Computed values

HSE06 hybrid DFT predicts that ZrPtGe(1 1 0) (space group F-43m, cubic) (8.7-Å-thick slab) has a computed band-gap energy of 0.34 eV.

r2SCAN meta-GGA gives TaW(1 0 0) (space group Cmmm, orthorhombic) (6.4-Å-thick slab) a mean density of states in a window of roughly ±0.2 eV centred on EF of 1.356 states/eV per atom.

GGA-PBEsol gives GeSiO4 (space group C222_1, orthorhombic) a unit-cell edge length a of 7.060 Å, a b of 7.065 Å, a length of lattice vector c of 7.000 Å, a ρ_calc of 3.133 g/cm³, an average nearest-neighbor distance of 1.649 Å and a smallest interatomic separation of 1.629 Å.

PET-OMat-S (machine-learned potential) gives boron nitride (space group P-6m2, hexagonal) (remark: doubtful: it includes the strain energy of another functional's geometry) a formation energy from the elements of -1.32 eV atom⁻¹. As measured, BN (phase not stated) has a formation enthalpy of -60.7 kcal/mol (powder, 298 K, combustion calorimetry).

GGA-PBEsol predicts that SnGeN2(0 1 0) (space group Ima2, orthorhombic) (7.8-Å-thick slab) has an ionization energy of 4.72 eV.

GGA-PBE predicts that Nb2AsP(0 1 0) (space group Imm2, orthorhombic) (6.9-Å-thick slab) has an average nearest-neighbor distance of 2.514 Å, a film thickness (nucleus to nucleus) of 5.604 Å and a smallest interatomic separation of 2.469 Å.

GGA-PBEsol gives LaTi2BiO6 (space group R32, rhombohedral) a mean density of states in a window of roughly ±0.4 eV centred on EF of 0.450 states/eV per atom.

PBEsol+D3(BJ) predicts that GeSSe (space group P3m1, trigonal) (remark: doubtful: it includes the strain energy of another functional's geometry) has a formation energy from the elements of -0.27 eV atom⁻¹.

MACE-MPA-0+D3(BJ) (machine-learned potential) predicts that YLuO3 (space group R3c, rhombohedral) has a Voigt–Reuss–Hill shear modulus of 70.85 GPa, an E_Hill of 183.7 GPa, a highest zone-center phonon frequency of the computed cell of 601.0 cm^-1, a formation energy referenced to the R-3c phases of Y2O3 and Lu2O3 of -2.510 meV atom⁻¹, a Poisson's ratio (Voigt–Reuss–Hill average) of 0.296 and a longitudinal acoustic velocity (polycrystalline average) of 5.742 km s⁻¹.

r²SCAN+rVV10 predicts that Mn6ZnGaN2 (space group Fm-3m) has a mean density of states in a window of roughly ±0.4 eV centred on EF of 0.747 states/eV per atom, a spin polarisation in the vicinity of the Fermi level of -21.24 % and a largest single-site spin moment (m_max) of 2.850 μB.

GGA-PBE gives a neutral Hf-on-vanadium antisite defect in HfVO4 (space group Cmmm, orthorhombic) (supercell size: 24 atoms) a mean density of states in a window of roughly ±0.4 eV centred on EF of 0.339 states/eV per atom, a spin polarisation in the vicinity of the Fermi level of 98.46 %, a M_tot per cell of 3 μB and a largest single-site spin moment (m_max) of 1.000 μB.

PBE0@PBE gives a sheet of In3GaTe2Se2 (space group Cm) (2 layers) a computed band-gap energy of 1.93 eV.

GGA-PBE gives Nb2WMo2(0 1 0) (space group Fmm2, orthorhombic) (9.1-Å-thick slab) a mean density of states in a window of roughly ±0.2 eV centred on EF of 0.898 states/eV per atom.

revTPSS gives Na2BiNbO6 (space group Fm-3m, cubic) a CBM effective mass of 0.25 m_e.

GGA-PBEsol predicts that HCdOCl(11-20) (space group P6_3mc, hexagonal) (7.3-Å-thick slab) has a surface energy γ of 0.40 J/m2.

DFT-LDA gives a neutral Si-site vacancy (site 2 of 2) in GeSi3O8 (space group C2, monoclinic) (supercell size: 24 atoms) a M_tot per cell of 4 μB and a largest single-site spin moment (m_max) of 0.724 μB.